Computed values

Formula, Symmetry, Functional, Remark, Formation energy [eV per atom]
Ti3Cu2In3, "P-62m, #189", DFT-PBEsol, -, -0.17
V2MoTiN4, "P-6m2, #187", WC, doubtful: it includes the strain energy of another functional's geometry, -1.13
In4Ga3P5Sb2, "R3m, #160", DFT-PBEsol, -, -0.02
LiCd2GaTe4, "I-42m, #121", MACE-MPA-0+D3(BJ) (machine-learned potential), -, -0.47
Fr9Bi2Sb, "Immm, #71", r²SCAN+SOC, doubtful: it includes the strain energy of another functional's geometry, -0.44
Sr3C, Cmme, rev-vdW-DF2, -, 0.51
Na3Cu3Sb2Se2S6, "P1, #1", DFT-PBEsol, -, -0.46
sodium metathioantimonite (NaSbS2), "C2/c, #15", DFT (r2SCAN), doubtful: it includes the strain energy of another functional's geometry, -0.82
V3Te, I-42m, r²SCAN+D3(BJ)-ATM, -, 0.01
IrPt2PdSi4, Pm, WC, doubtful: it includes the strain energy of another functional's geometry, -0.70
CaPbY4O8, "F-43m, #216", MACE-MPA-0 (machine-learned potential), -, -3.21
Sn3Cd3Se2Te4, "Cm, #8", rev-vdW-DF2, -, -0.34